Calculated properties

## Al-terminated θ-CuAl2(110) / Si-terminated fluorite NiSi2(111) junction, stacking from bottom to top, 4:7 coincidence cell, strain ≤ 2.5%, close-packed rows rotated by 9° from one crystal to the next
r2SCAN meta-GGA results
remark: an idealized interface; a lower structure may exist
interlayer spacing (between the lower CuAl2 and the upper NiSi2): 1.67 Å
d_min(Al–Si) between the lower CuAl2 and the upper NiSi2: 2.52 Å
d_min(Al–Ni) between the lower CuAl2 and the upper NiSi2: 2.50 Å
d_min(Cu–Si) between the lower CuAl2 and the upper NiSi2: 2.36 Å
d_min(Cu–Ni) between the lower CuAl2 and the upper NiSi2: 3.05 Å

## the fcc Cu(111) / 2 atomic planes of rock-salt TiN(001) / fcc Cu(111) junction, listed from the bottom up, matched at 5:3:5 surface cells, strained by up to 2.3%, each crystal's close-packed rows turned from the last one's by 14° then 14°, the two leads aligned
r2SCAN meta-GGA results
remark: an idealized interface
interlayer separation, lower copper to TiN: 2.41 Å
min. Cu-N interatomic distance, Cu/TiN (bottom interface): 2.17 Å
min. Cu-Ti interatomic distance, Cu/TiN (bottom interface): 2.61 Å

## all-(111) fcc Ir/rock-salt TiN/fcc Ir junction with 15 atomic planes of N-terminated TiN, stacking sequence from the bottom, 16:13:16 surface-cell match, coherency strain at most 0.5%, relative azimuthal rotation of close-packed rows between neighbours 14° then 14°, twin relationship between the leads
r2SCAN meta-GGA results
remark: an idealized interface; a lower structure may exist
interlayer separation, lower iridium to TiN: 1.88 Å
min. Ir-N interatomic distance, Ir/TiN (bottom interface): 1.99 Å
min. Ir-Ti interatomic distance, Ir/TiN (bottom interface): 2.90 Å

## the bcc W(110) / 4 atomic planes of W2N (fcc metal with ordered N in half of its octahedral holes)(001) / bcc W(110) junction, listed from the bottom up, matched at 8:3:8 surface cells, strained by up to 3%, each crystal's close-packed rows turned from the last one's by 8° then 8°
r2SCAN meta-GGA results
remark: an idealized interface; a layer is distorted or partly rebuilt; a lower structure may exist
interface spacing between W2N and the top W: 2.27 Å
shortest N-W distance across the top W2N/W interface: 2.12 Å
shortest W-W distance (between the W2N and the upper W): 2.52 Å

## the C54 TiSi2(001) / 7 atomic planes of N-terminated rock-salt TiN(111) / hcp Ru(0001) junction, listed from the bottom up, matched at 3:7:9 surface cells, strained by up to 2.7%, each crystal's close-packed rows turned from the last one's by 18° then 19°, with a the shortest axis and c the longest
r2SCAN meta-GGA results
remark: an idealized interface
TiSi2/TiN interfacial spacing (TiSi2 underneath): 1.63 Å
shortest Si-N contact at the bottom TiN-on-TiSi2 interface: 1.81 Å
shortest Si-Ti contact at the bottom TiN-on-TiSi2 interface: 2.92 Å
shortest Ti-N contact at the bottom TiN-on-TiSi2 interface: 1.91 Å
shortest Ti-Ti distance (between the lower TiSi2 and the TiN): 2.75 Å

## CsCl-type RuAl(110) / C54 TiSi2(001) junction, bottom layer first, surface-cell ratio 8:5, at most 1.1% strain, each crystal's close-packed direction rotated by 24° relative to that of the one below, lattice parameters ordered a < b < c
r2SCAN meta-GGA results
remark: an idealized interface
interlayer spacing (between the lower RuAl and the upper TiSi2): 2.23 Å
d_min(Al–Si) between the lower RuAl and the upper TiSi2: 2.65 Å
d_min(Al–Ti) between the lower RuAl and the upper TiSi2: 2.58 Å
d_min(Ru–Si) between the lower RuAl and the upper TiSi2: 2.32 Å
d_min(Ru–Ti) between the lower RuAl and the upper TiSi2: 2.90 Å

## bcc W(110) / C11b WSi2(110) junction, stacking from bottom to top, 10:4 coincidence cell, strain ≤ 0.5%, close-packed rows rotated by 5° from one crystal to the next
r2SCAN meta-GGA results
remark: an idealized interface
interface interlayer spacing, W below, WSi2 above: 2.31 Å
shortest W–Si bond across the interface of lower W and upper WSi2: 2.59 Å
shortest W-W distance (between the lower W and the upper WSi2): 2.73 Å

## fcc Cu(111) / one sheet of h-BN / fcc Cu(111) junction, listed from the bottom up, strained by up to 0.3%, close-packed rows parallel, the two leads twinned, taking the sheet's zigzag rows
r2SCAN+rVV10 results
remark: an idealized interface
interlayer spacing (between the lower Cu and the h-BN): 3.01 Å
shortest Cu-B distance (between the lower Cu and the h-BN): 3.34 Å
shortest Cu-N distance (between the lower Cu and the h-BN): 3.01 Å

## the hcp Ru(0001) / C40 TaSi2(0001) junction, listed from the bottom up, matched at 3:1 surface cells, strained by up to 1%, close-packed rows parallel
r2SCAN meta-GGA results
remark: an idealized interface
interface interlayer spacing, Ru below, TaSi2 above: 2.11 Å
shortest Ru–Si bond across the interface of lower Ru and upper TaSi2: 2.36 Å
shortest Ru–Ta bond across the interface of lower Ru and upper TaSi2: 2.67 Å

## the fcc Ir(111) / 4 atomic planes of bcc Nb(110) / fcc Ir(111) junction, listed from the bottom up, matched at 6:5:6 surface cells, strained by up to 0.8%, each crystal's close-packed rows turned from the last one's by 19° then 19°, the two leads aligned
r2SCAN meta-GGA results
remark: an idealized interface
vertical distance between the facing atomic planes of Nb and the Ir below it: 2.31 Å
Ir–Nb distance of closest approach between the Nb interlayer and the Ir beneath it: 2.51 Å

## fcc Cu(111) / 4 atomic planes of hcp Ti(0001) / hcp Ru(0001) junction, films in order from the bottom, supercell of 19/13/16 surface cells, strained ≤ 2.4% to match, close-packed rows of each film at 10° then 14° to those of the film below
r2SCAN meta-GGA results
remark: an idealized interface
interfacial separation between Ti and the overlying Ru: 2.13 Å
shortest Ti–Ru(upper) distance: 2.31 Å

## fcc Cu(111) / Si-terminated fluorite CoSi2(111) junction, stacking from bottom to top, 7:3 coincidence cell, strain ≤ 1.4%, close-packed rows rotated by 11° from one crystal to the next
r2SCAN meta-GGA results
remark: an idealized interface
interface interlayer spacing, Cu below, CoSi2 above: 1.95 Å
shortest Cu–Si bond across the interface of lower Cu and upper CoSi2: 2.27 Å
shortest Cu–Co bond across the interface of lower Cu and upper CoSi2: 2.53 Å